{"compound": "Sr3Al2Ge2", "space_group": "Immm, #71", "system": "(010) face, 12.0-Å-thick slab", "method": "HISS", "density of states within about 0.2 eV of the Fermi energy [states/eV per atom]": 0.319}
{"compound": "Ca2PdAl3", "space_group": "P63/mmc, #194", "method": "r²SCAN", "ΔH_f [eV per atom]": -0.6}
{"compound": "PdTe2", "space_group": "Pnma", "system": "neutral C interstitial, 24-atom cell, Te-rich", "method": "r2SCAN+SOC", "remark": "doubtful: it includes the strain energy of another functional's geometry", "formation energy [eV]": 3.8}
{"compound": "Nb4VSi3", "space_group": "C2/c, #15", "system": "neutral missing silicon atom (Va_Si) (next to 8 Nb and 2 Si), 32-atom cell, μ_i = μ_i(pure element)", "method": "PET-OMat-S (machine-learned potential)", "formation energy [eV]": 2.9}
{"compound": "SrCaTi2O6", "space_group": "I-42m", "system": "neutral O vacancy (site 2 of 2), 40-atom cell", "method": "r²SCAN", "avg. 1NN radial relaxation around the defect (+ outward, − inward) [Å]": 0.084, "max. displacement of host atoms [Å]": 0.104}
{"compound": "Ag9Ga2Sn16", "space_group": "I4mm, #107", "system": "middle dopant pair", "method": "PET-OMAD-S (machine-learned potential)", "remark": "doubtful: it relaxed to a cell whose proportions differ from the given one's by over 8%", "E(pair) − E(isolated defects) [eV]": -0.037}
{"compound": "InAl4As4Sb", "space_group": "R3m, #160", "system": "neutral interstitial copper (Cu_i), 40 atoms per supercell", "method": "HSE06", "remark": "doubtful", "total spin moment m_s of the cell [μB]": 0.250, "highest spin magnetic moment among all atomic sites [μB]": 0.042}
{"compound": "Cd6S4SeTe", "space_group": "R3, #146", "system": "neutral missing sulfur atom (v_S) (site 1 of 2), 24 atoms per supercell", "method": "DSH", "calculated maximum gap around the Fermi energy [eV]": 2.210, "calculated electronic gap between occupied and empty levels [eV]": 2.210}
{"compound": "Ca6HfS8", "space_group": "Fm-3m, #225", "method": "r2SCAN0", "calculated electronic band gap [eV]": 4.3}
{"compound": "Cs3RbGe2Cl6Br2", "space_group": "Amm2, #38", "method": "PBEsol", "remark": "doubtful: the cell and its end members may not have kept one structure", "energy relative to the composition-weighted average of Cs2GeCl3Br and Rb2GeCl3Br in their I4mm forms [meV/atom]": -0.137}
{"compound": "HfZrPtS6", "space_group": "P3m1, #156", "system": "neutral missing sulfur atom (v_S) (site 6 of 6), 36-atom cell, μ_i = μ_i(pure element)", "method": "HSE06+D3(BJ)", "remark": "doubtful: it includes the strain energy of another functional's geometry", "formation energy [eV]": 4.5}
{"compound": "PtPd4Se8", "space_group": "R-3m", "method": "r²SCAN", "density of states within about 0.4 eV of the Fermi energy [states/eV per atom]": 0.383}
{"compound": "Ti2Cu3Al", "space_group": "Cmmm, #65", "system": "(010) face, 12.7-Å-thick slab", "method": "EAM (force field)", "surface energy per unit area [J/m²]": 1.6}
{"compound": "ZrTiSe4", "space_group": "P2/m", "system": "Bi substituting for Se (next to 2 Ti and 1 Zr), 25% Bi", "method": "r2SCAN+D3(BJ)", "cell length a [Å]": 6.553, "length of lattice vector b [Å]": 3.613, "unit-cell edge length c [Å]": 6.315, "average bond length at the dopant site (3 nearest neighbors) [Å]": 3.006, "lattice volume change on a per-atom basis [%]": 5.257}
{"compound": "MgAgBi", "space_group": "P4/nmm, #129", "system": "(001) face, 13.7-Å-thick slab", "method": "HSE06", "remark": "doubtful: it includes the strain energy of another functional's geometry", "surface energy per unit area [J/m²]": 0.3}
{"compound": "TiCrC", "space_group": "P-62m, #189", "method": "TM", "density of states within about 0.4 eV of the Fermi energy [states/eV per atom]": 0.529, "spin polarization near the Fermi level [%]": -47.79, "highest spin magnetic moment among all atomic sites [μB]": 1.216}